Calculated properties

K5NpO6 (space group C2/m) / r²SCAN shifted to the HSE06 gap+SOC / index of refraction at 589 nm along a principal axis tilted 12° from a: 1.82 / refractive index for 589 nm light polarised parallel to the b-axis: 1.83 / refractive index (589 nm, 33° from c): 1.84
Rb3CdB5O10 (space group #14) / DFT (r2SCAN) / slope of Eg versus pressure: 119 meV/GPa / calculated bandgap volume deformation potential αV: -3.60 eV / calculated V(∂Eg^dir/∂V): -3.41 eV / bulk modulus: 30.2 GPa
Cs2NaTiOF5 (space group I4mm) / r²SCAN shifted to the HSE06 gap / ordinary refractive index at 589 nm: 1.57 / refractive index at 589 nm for light polarized along c: 1.69
protactinium plutonium oxide Pa3Pu2O9 (space group #119) / DFT (r2SCAN) / shortest Pa–O bond length: 2.26 Å / shortest Pu–O bond length: 2.38 Å
Cu-Ag compound Cu7Ag (space group #65) / DFT (r2SCAN) / real part ε1 of the complex permittivity for 633 nm light: -11 / Im(ε) at 633 nm: 7.7
C14H28CoN2O12 (space group #2) / r²SCAN+U+rVV10 / elastic shear modulus: 10.1 GPa / Young's modulus: 26.3 GPa / Poisson's ratio (μ): 0.30 / mass density: 1.65 g cm⁻³ / bulk modulus: 18.5 GPa / universal anisotropy index (5G_V/GR + KV/KR − 6): 7.4
BaPtCd2 (space group Cmcm) / DFT (r2SCAN) / perceptual lightness L*: 78 / a*: 3 / b* value: 4 / chroma in the CIE L*a*b* colour space: 5
C7H7KO6S (space group #2) / r²SCAN+rVV10 / slope of Eg versus pressure: -30.6 meV/GPa / calculated bandgap volume deformation potential αV: 0.51 eV / calculated V(∂Eg^dir/∂V): 0.51 eV / bulk modulus: 16.7 GPa
magnesium gold germanide MgAu5Ge (space group #123) / DFT (r2SCAN) / electronic density of states N(EF) with SO coupling: 0.34 per eV per atom
VCo2Pt6 (space group Fmmm) / DFT (r2SCAN) / average net Bader charge per V atom: 1.42 e / average net Bader charge per Co atom: 0.56 e / average net Bader charge per Pt atom: -0.42 e
AsTeS3 (space group P21/c) / r²SCAN+rVV10 / electron effective mass mn* (density of states): 0.51 m_e / Nc at room temperature: 9.2e+18 cm^-3 / energy separation to the next conduction band: 0.21 eV / valence-band hole effective mass: 0.45 m_e / mdh*: 0.50 m_e / effective DOS Nv (T = 300 K): 8.9e+18 cm^-3
Ni-Pd-Pt compound Ni5Pd2Pt5 (space group #12) / hybrid DFT (HSE06) / calculated E_gap: 0.00 eV
Zr(H2PO4)(PO4)·2H2O (space group #4) / r²SCAN+rVV10 / incompressibility: 30 GPa
Rb2ScSi4O10F (space group #11) / DFT (r2SCAN) / hole eff. mass (b direction): 30 m_e / hole effective mass at 13 degrees from the direction perpendicular to the ab plane: 33 m_e / hole effective mass at 13° from the a axis: 46 m_e
Ti-Pd-In compound Ti3PdIn2 (space group #123) / DFT (r2SCAN) / 3d orbital population per Ti atom (occupied states): 2.9 / normalized first moment of the occupied Ti 3d projected density of states about EF: -1.75 eV / 4d orbital population per Pd atom (occupied states): 9.2 / normalized first moment of the occupied Pd 4d projected density of states about EF: -3.84 eV / 5s orbital population per In atom (occupied states): 1.1 / normalized first moment of the occupied In 5s projected density of states about EF: -6.54 eV
nickel telluride NiTe2 (space group #186) / r²SCAN+rVV10 / shortest Ni–Te bond length: 2.56 Å